[HSE] Co2PdNi (P-6m2), (11-20) surface, 6.4 Å film (remark: doubtful: it includes the strain energy of another functional's geometry): surface energy = 1.01 J/m2
[MS0] Cs2NaMnH6 (P-3m1), (11-20) surface, 6.2 Å film (remark: doubtful: it includes the strain energy of another functional's geometry): surface energy = 0.23 J/m2
[WC] NiPTi(001) surface (Pnma), thickness t = 6.9 Å (remark: doubtful: it includes the strain energy of another functional's geometry): surface energy = 2.62 J/m2
[PET-OMAD-S (machine-learned potential)] Sc6Sn2Si (P-62m), (10-10) surface, 13.3 Å film: surface energy = 1.30 J/m2
[PET-OMat-S (machine-learned potential)] Cs2I3K(11-20) surface (P-3m1), thickness t = 10.5 Å: surface energy = 0.12 J/m2
[TM] RbSbS2 (P-1), (010) surface, 9.2 Å film (remark: doubtful: it includes the strain energy of another functional's geometry): surface energy = 0.33 J/m2
[r²SCAN] CoV5(010) surface (Cmmm), thickness t = 18.3 Å: surface energy = 3.15 J/m2
[HSE] WO2 (Fm-3m), (110) surface, 6.9 Å film (remark: doubtful: it includes the strain energy of another functional's geometry): surface energy = 0.58 J/m2
[r²SCAN] Mg2Pb2S5Sn(11-20) surface (R-3m), thickness t = 5.9 Å (remark: doubtful: it includes the strain energy of another functional's geometry): surface energy = 0.56 J/m2
[HSE] Pt3Ru(110) surface (P4/mmm), thickness t = 9.7 Å (remark: doubtful: it includes the strain energy of another functional's geometry): surface energy = 2.38 J/m2
[r²SCAN] MgRhPdZn (F-43m), (110) surface, 8.6 Å film: surface energy = 1.57 J/m2
[OFR2] PbS5Sr4(110) surface (I4/m), thickness t = 20.0 Å (remark: doubtful: it includes the strain energy of another functional's geometry): surface energy = 0.73 J/m2
[GGA-PBEsol] rhombohedral lanthanum cobalt manganite(11-20) surface, thickness t = 8.2 Å: surface energy = 1.14 J/m2
[GGA-PBEsol] Ba2Sr2Zn (I4/mmm), (001) surface, 13.4 Å film: surface energy = 0.40 J/m2
[vdW-DF-cx] Bi2Ca3HNa(100) surface (Immm), thickness t = 11.5 Å (remark: doubtful: it includes the strain energy of another functional's geometry): surface energy = 0.96 J/m2
[SCAN+rVV10] AlIrMn2(110) surface (F-43m), thickness t = 8.3 Å (remark: doubtful: it includes the strain energy of another functional's geometry): surface energy = 2.02 J/m2